Simulation summary

Calculations on Cdᵢ in ordered Cd₀.₇₅Zn₀.₂₅S (space group P4̄3m) (in the growth limit that most favours this defect) with r2SCAN with HSE06 band edges (remark: further charges may be stable) yield a formation energy E_f of the defect with charge +2 for a Fermi level at the top of the valence band of -1.74 eV and a formation energy E_f of the defect with charge +1 for a Fermi level at the top of the valence band of 0.47 eV.
Calculations on Al(Ge) in Hf₃GeO₈ (space group I4̄2m) (in the growth limit that most favours this defect) with r2SCAN with HSE06 band edges yield a formation energy E_f of the defect with charge 0 for a Fermi level at the top of the valence band of 2.12 eV and a formation energy E_f of the defect with charge -1 for a Fermi level at the top of the valence band of 3.00 eV.
With r2SCAN with HSE06 band edges, we obtain for Hf(Sc) in KSc₂F₇ (space group Cmmm) (in the growth limit that most favours this defect) (remark: further charges may be stable) a formation energy E_f of the defect with charge +1 for a Fermi level at the top of the valence band of -6.56 eV, a formation energy E_f of the defect with charge 0 for a Fermi level at the top of the valence band of 0.26 eV and a formation energy E_f of the defect with charge -1 for a Fermi level at the top of the valence band of 8.95 eV.
With r2SCAN with HSE06 band edges, we obtain for V(Ca) in ordered CaGe₀.₅Si₀.₅N₂ (space group I4̄) (equilibrated with the material's decomposition phases, lattice site 2c (0, 0.5, 0.25)) a formation energy E_f of the defect with charge +4 for a Fermi level at the top of the valence band of 1.82 eV and a formation energy E_f of the defect with charge +2 for a Fermi level at the top of the valence band of 2.94 eV.
With r2SCAN with HSE06 band edges, we obtain for F on O's site in BaSn2O3 (space group C2/c) (site 4e at 0 0.63 0.25, in the growth that favours it most) a formation energy E_f of the defect with charge +1 for a Fermi level at the top of the valence band of 0.05 eV.
With r2SCAN with HSE06 band edges, we obtain for Ho(Sr) in Sr₆TiO₈ (space group Fm3̄m) (in the growth limit that most favours this defect) (remark: further charges may be stable) a formation energy E_f of the defect with charge 0 for a Fermi level at the top of the valence band of 0.05 eV.
Calculations on Oᵢ in BaBi₂O₆ (space group P3̄1m) (reservoirs: phases into which the host would decompose) with r2SCAN with HSE06 band edges yield a formation energy E_f of the defect with charge +3 for a Fermi level at the top of the valence band of -2.61 eV and a formation energy E_f of the defect with charge +1 for a Fermi level at the top of the valence band of -0.53 eV.
With r2SCAN with HSE06 band edges, we obtain for F(O) in paralstonite Ba₀.₅Ca₀.₅CO₃ (Wyckoff site 6g, x = 0.18, y = 0.65, z = 0.18, growth conditions minimizing the defect's E_form) a formation energy E_f of the defect with charge +1 for a Fermi level at the top of the valence band of -0.93 eV.
Calculations on Sn(Zn) in BaZn₃Sn₄O₁₂ (space group Im3̄) (in the growth limit that most favours this defect) with r2SCAN with HSE06 band edges (remark: further charges may be stable) yield a formation energy E_f of the defect with charge 0 for a Fermi level at the top of the valence band of 0.53 eV.
With r2SCAN with HSE06 band edges, we obtain for Oᵢ in ε-Bi₂O₃ (space group Pccn) (in the growth limit that most favours this defect) (remark: further charges may be stable) a formation energy E_f of the defect with charge +2 for a Fermi level at the top of the valence band of 0.56 eV.
With r2SCAN with HSE06 band edges, we obtain for Ga(Mg) in inverse spinel MgGa₂O₄ (space group Imma) (in the growth limit that most favours this defect) (remark: further charges may be stable) a formation energy E_f of the defect with charge 0 for a Fermi level at the top of the valence band of 0.64 eV.
With r2SCAN with HSE06 band edges, we obtain for Mn on Cu's site in AgCuHgSiS4 (space group I-4) (in the growth that favours it most) (remark: further charges may be stable) a formation energy E_f of the defect with charge +1 for a Fermi level at the top of the valence band of -0.57 eV.
With r2SCAN with HSE06 band edges, we obtain for Fe(Sc) in KScO₂ (space group R3̄m) (in the growth limit that most favours this defect) a formation energy E_f of the defect with charge +1 for a Fermi level at the top of the valence band of -0.60 eV.
With r2SCAN with HSE06 band edges, we obtain for Zr on La's site in LaRhO3 (space group Pnma) (in the growth that favours it most) (remark: further charges may be stable) a formation energy E_f of the defect with charge +1 for a Fermi level at the top of the valence band of -0.16 eV.
With r2SCAN with HSE06 band edges, we obtain for Ge(B) in LaGeBO₅ stillwellite (space group P3₁) (in the growth limit that most favours this defect) (remark: further charges may be stable) a formation energy E_f of the defect with charge +1 for a Fermi level at the top of the valence band of -2.28 eV.
With r2SCAN with HSE06 band edges, we obtain for Mg(In) in YInO₃ (space group P6₃cm) (in the growth limit that most favours this defect) a formation energy E_f of the defect with charge +1 for a Fermi level at the top of the valence band of 0.83 eV and a formation energy E_f of the defect with charge 0 for a Fermi level at the top of the valence band of 1.48 eV.
Calculations on O(S) in LaGaOS₂ (space group Pbcm) (4d site at (0.34, 0.51, 0.25), at the chemical potential limit giving the lowest defect formation energy) with r2SCAN with HSE06 band edges yield a formation energy E_f of the defect with charge 0 for a Fermi level at the top of the valence band of 1.08 eV.
Calculations on F(O) in lithium niobite (LiNbO₂) (in the growth limit that most favours this defect) with r2SCAN with HSE06 band edges (remark: further charges may be stable) yield a formation energy E_f of the defect with charge +1 for a Fermi level at the top of the valence band of 0.85 eV.
With r2SCAN+rVV10 with HSE06 band edges, we obtain for Cl(O) in C₁₄H₁₁LiO₄ (space group P1̄) (2i site at (0.34, 0.28, 0.1), in equilibrium with the host's decomposition products) a formation energy E_f of the defect with charge +1 for a Fermi level at the top of the valence band of -0.04 eV.
Calculations on V(Ca) in CaAl₂SiO₆ (space group Cc) (in the growth limit that most favours this defect) with r2SCAN with HSE06 band edges yield a formation energy E_f of the defect with charge +1 for a Fermi level at the top of the valence band of 3.78 eV.
Calculations on Eu(Li) in Li₈N₂Te (space group I4₁md) (Wyckoff position 8b at (0, 0.15, 0.18), most favourable chemical potential limit for the defect) with r2SCAN with HSE06 band edges yield a formation energy E_f of the defect with charge +1 for a Fermi level at the top of the valence band of -0.12 eV.
Calculations on Ni on Mg's site in MgSb2O4 (space group P42/mbc) (in the growth that favours it most) with r2SCAN with HSE06 band edges yield a formation energy E_f of the defect with charge +2 for a Fermi level at the top of the valence band of -0.37 eV, a formation energy E_f of the defect with charge +1 for a Fermi level at the top of the valence band of -0.74 eV and a formation energy E_f of the defect with charge 0 for a Fermi level at the top of the valence band of 0.00 eV.
Calculations on N on O's site in Mg2V2O7 (space group P-1) (site 2i at 0.29 0.58 0.04, in the growth that favours it most) with r2SCAN with HSE06 band edges (remark: further charges may be stable) yield a formation energy E_f of the defect with charge +3 for a Fermi level at the top of the valence band of -1.16 eV and a formation energy E_f of the defect with charge +2 for a Fermi level at the top of the valence band of 0.45 eV.
With r2SCAN with HSE06 band edges, we obtain for Mg(Ho) in CsK₂Ho(PO₄)₂ (space group P3̄m1) (in the growth limit that most favours this defect) (remark: further charges may be stable) a formation energy E_f of the defect with charge 0 for a Fermi level at the top of the valence band of 0.88 eV.